DFT results

[DD-PBE0 on HSE06 geometries] silicon, defect pair of a single vacancy and a fluorine interstitial defect, charge -1, spin 1, about C3v symmetry, nucleus: F with 1 Si at 1.63 Å, part of the defect, 2.82 Å from the atom with the most spin: net spin on the atom (in its Voronoi cell) = 0.059 electrons
[DD-PBE0 on HSE06 geometries] beta-silicon nitride (space group No. 176), chromium incorporated on the silicon sublattice, charge 0, spin 1, about Cs symmetry, nucleus: Si with 4 N at 1.73 to 1.74 Å, 3.12 Å from the atom with the most spin, mean of 2 alike: net spin on the atom (in its Voronoi cell) = 0.007 electrons
[PBEsol on HSE06 geometries] zinc-blende silicon carbide, silicon vacancy, 3C polytype, charge +1, spin 1/2, about C2v symmetry, nucleus: Si with 4 C at 1.85 to 1.90 Å, 1.85 Å from the atom with the most spin, mean of 6 alike (remark: a lower, rearranged state exists; the state is in doubt; may be spin-contaminated): net spin on the atom (in its Voronoi cell) = 0.009 electrons
[r2SCAN on HSE06 geometries] baddeleyite-type hafnium oxide, defect pair of magnesium incorporated on the hafnium sublattice and a hydrogen interstitial defect, charge 0, spin 1/2, about C1 symmetry, nucleus: Hf with 7 O at 2.04 to 2.27 Å, 2.1 Å from the atom with the most spin (remark: this charge is never the stable one): net spin on the atom (in its Voronoi cell) = -0.009 electrons
[PBEsol on HSE06 geometries] α-quartz silica, scandium incorporated on the silicon sublattice, charge 0, spin 1/2, about C1 symmetry, nucleus: Si with 4 O at 1.59 to 1.63 Å, 4.18 Å from the atom with the most spin (remark: HSE06, which gave the structure, may spread the hole too far): net spin on the atom (in its Voronoi cell) = 0.000 electrons
[HSE06 hybrid DFT] sinoite (disilicon dinitride oxide), defect pair of carbon incorporated on the nitrogen sublattice and an oxygen vacancy, charge 0, spin 1/2, about C1 symmetry, nucleus: Si with 3 N at 1.74 to 1.76 Å, 3.9 Å from the atom with the most spin: net spin on the atom (in its Voronoi cell) = 0.021 electrons, net s spin on the atom (in its PAW sphere) = 0.004 electrons, net p spin on the atom (in its PAW sphere) = 0.007 electrons, net d spin on the atom (in its PAW sphere) = 0.001 electrons